Ga2GeSe in I-42d, (110) surface, 8.1 Å film by vdW-DF-cx → ionisation energy 4.75 eV
IrSb2 in P21/c, (010) surface, 6.6 Å film by SCAN+rVV10 → ionisation energy 4.80 eV